Computed values

Crystal; Space group; Theory; Bulk modulus [GPa]
orthorhombic Cu6 Sc1 Zn6; Immm, No. 71; r2SCAN; 121
tetragonal Cl3 Nb1 O1; P-421m, No. 113; r²SCAN+rVV10; 18
orthorhombic Ca1 Pt5 Si2; Immm, No. 71; r2SCAN; 176
tetragonal Al1 Ba2 Sn4 Zn3; P-4m2, No. 115; r2SCAN; 50
TaNi3Pd2; Cmmm; r2SCAN; 216
ScPtGa4; Cmcm; r2SCAN; 107
rhombohedral In1 S1 Sc2; R-3m, No. 166; r2SCAN; 81
tetragonal Bi1 O2 Pr2; I4/mmm, No. 139; r2SCAN; 67
rock-salt HoTe; Fm-3m; r²SCAN+rVV10; 74
orthorhombic Cs1 Tl1; Fddd, No. 70; r2SCAN; 10
rhombohedral Ba1 S1 Se1 Sr1; R3m, No. 160; r²SCAN+rVV10; 46
ThCr2Si2-type PrCo2Si2; -; r2SCAN; 123